crystal & space group & case & functional & remark & result \\
\hline
Hf2Ta2NbC5 & I4/mmm & neutral Nb vacancy, 50-atom cell & r2SCAN & - & DOS within ~0.4 eV of E$_{F}$ 0.217 states/eV per atom \\
YRh$_{2}$PdGa$_{4}$ (11$\bar{2}$0) surface & R$\bar{3}$m & 4.2 Å film & r2SCAN & - & surface formation energy 1.4 J/m^2 \\
W$_{2}$MoN$_{3}$ & P$\bar{6}$m2 & B incorporated on the N sublattice (next to 6 W), 1 in 12 & MACE-MPA-0 (machine-learned potential) & - & substitution energy E$_{sub}$ 0.8 eV \\
GaAl$_{3}$P$_{3}$As & Cm & neutral Al vacancy (next to 1 As and 3 P), 32-atom cell & HSE06 & - & calculated widest band gap in the vicinity of the Fermi level 1.903 eV; calculated gap between the highest occupied and lowest unoccupied levels 0.000 eV \\
InSb & P3m1 & S incorporated on the Sb sublattice, 1 in 18 & BEEF-vdW & doubtful & substitution energy E$_{sub}$ -0.4 eV \\
KCu$_{3}$Se$_{2}$ & C2/m & neutral Se vacancy (6-fold site), 36-atom cell, from the pure elements & r2SCAN+D4+SOC & doubtful: it includes the strain energy of another functional's geometry & defect formation energy 2.5 eV \\
Na$_{2}$Nb$_{2}$Se$_{3}$S (11$\bar{2}$0) surface & P3m1 & 3.5 Å film & r2SCAN & - & work function 3.9 eV \\
BaAl$_{2}$B$_{2}$O$_{7}$ & R32 & - & LDA & doubtful: it includes the strain energy of another functional's geometry & E$_{f}$ -3.1 eV atom⁻¹ \\
CsRb$_{3}$Au$_{4}$ (10$\bar{1}$0) surface & R$\bar{3}$m & 8.3 Å film & AM05 & - & E$_{vac}$ − E$_{CBM}$ 2.1 eV \\
Ba2SnGe & Amm2 & - & PBEsol & - & E$_{f}$ -0.7 eV atom⁻¹ \\
FePd$_{3}$ & I4/mmm & - & r2SCAN & - & a 3.872 Å; c-axis lattice parameter 15.35 Å \\
SiS$_{2}$ (110) surface & Pna2$_{1}$ & 13.9 Å film & GAM & - & VBM depth below vacuum 6.3 eV \\
TaIr$_{2}$Cu & I4/mmm & - & HSE06 & - & DOS within ~0.2 eV of E$_{F}$ 0.330 states/eV per atom; mean carrier speed at the Fermi energy 7.731 10⁵ m/s \\
Ag$_{2}$VAsO$_{6}$ & P$\bar{1}$ & Ti incorporated on the vanadium sublattice, 1 in 4 & r2SCAN+D3(BJ) & - & net μ$_{spin}$ per cell 1 Bohr magnetons; largest on-site spin moment 0.175 Bohr magnetons \\
NbRu$_{2}$Fe (110) surface & P4/mmm & 8.8 Å film & PBEsol & - & DOS within ~0.2 eV of E$_{F}$ 0.937 states/eV per atom; spin polarization near the Fermi level -1.52 %; largest on-site spin moment 3.007 Bohr magnetons \\
PdIn$_{2}$ & I4/mcm & - & OFR2 & - & mean atomic volume 20 Å3/atom \\
Ta2CuAl5 & P4/mmm & neutral Ta vacancy (next to 12 Al), 32-atom cell & r2SCAN & - & average displacement of first-nearest-neighbor atoms away from the defect site 0.042 Å; largest atomic shift in the host crystal 0.497 Å \\
Fe$_{4}$Co$_{3}$ (100) surface & I4/mmm & 5.6 Å film & HSE06 & doubtful: the cells may be in different spin or electronic states, so their differences needn't come from the stated change & work function 3.7 eV \\
NaAgF$_{2}$ (100) surface & C2/m & 10.9 Å film & LDA & doubtful: it includes the strain energy of another functional's geometry & surface formation energy 0.3 J/m^2 \\
LaRhGe (11$\bar{2}$0) surface & P6$_{3}$/mmc & 4.2 Å film & optB88-vdW & - & work function 3.8 eV \\
LaRh2P2 & P4/nmm & (100) surface, 10.4 Å film & PBEsol & - & work function 4.0 eV \\
La3PtSi3 & P-1 & - & r2SCAN & - & DOS within ~0.4 eV of E$_{F}$ 0.633 states/eV per atom \\
Y$_{2}$Pt$_{4}$InGa (10$\bar{1}$0) surface & P$\bar{3}$m1 & 7.7 Å film & HSE06 & doubtful: it includes the strain energy of another functional's geometry & surface formation energy 1.7 J/m^2 \\
CeOBiS2 & P4/nmm & - & optPBE-vdW & - & DOS within ~0.2 eV of E$_{F}$ 2.008 states/eV per atom; spin polarization near the Fermi level 85.80 %; largest on-site spin moment 0.680 Bohr magnetons \\
MgZrRh & Pnma & - & PBEsol & - & softest optical mode frequency at q = 0 (negative if unstable) 68.00 1/cm \\
NbNiSn & P6$_{3}$/mmc & - & r2SCAN+rVV10 & - & DOS within ~0.4 eV of E$_{F}$ 0.774 states/eV per atom \\
Sc$_{2}$NiIn$_{2}$Sn$_{4}$ (100) surface & Cmmm & 8.5 Å film & r2SCAN+rVV10 & - & DOS within ~0.2 eV of E$_{F}$ 0.612 states/eV per atom \\
AlGaSeSTe & Cc & - & mBJ & - & median optical excitation energy 6.032 eV \\
CoAl$_{6}$ & Fmmm & - & PBEsol & - & mean atomic volume 15 Å3/atom \\
TiSiO4 & P-421m & (100) surface, 8.7 Å film & r2SCAN+D3(BJ)-ATM & - & surface formation energy 1.1 J/m^2 \\
In$_{2}$AlAs$_{3}$ (110) surface & C222$_{1}$ & 16.9 Å film & r2SCAN & - & E$_{vac}$ − E$_{CBM}$ 3.8 eV \\
Hf$_{2}$MnCo$_{3}$ & P6$_{3}$/mmc & Mo incorporated on the Hf sublattice, 1 in 12 & r2SCAN & not the ground state & DOS within ~0.4 eV of E$_{F}$ 0.919 states/eV per atom; spin polarization near the Fermi level -23.07 %; largest on-site spin moment 2.911 Bohr magnetons \\